{"formula": "Fe5Si3", "sg": "I4/mcm", "case": "double counting: fixed, bands: pbesol, kelvin: 600", "observed": "Fe5Si3 (P63/mcm): band gap 0 eV (metallic, no gap)", "xc": "PBEsol+DMFT at 600 K with a fixed double counting, paramagnetic", "paramagnet's gap by DMFT [eV]": 0.0, "mass enhancement by DMFT": 2.39, "electronic heat capacity coefficient γ by DMFT, per formula unit [mJ/(mol K²)]": 77.1, "paramagnet's largest lasting local moment along one axis by DMFT [μB]": 1.11, "largest instantaneous local moment along one axis by DMFT [μB]": 1.99}
{"formula": "In3B4", "sg": "R-3m", "xc": "r2SCAN", "net magnetic moment [μB/atom]": 0.00}
{"formula": "CuCd3O4", "sg": "P-4m2", "xc": "r2SCAN+U", "formation energy [eV/atom]": -1.10}
{"formula": "K7Co7O16", "sg": "P-4", "xc": "r2SCAN+U", "density [g/cm³]": 3.12, "energy above competing phases [meV/atom]": 123}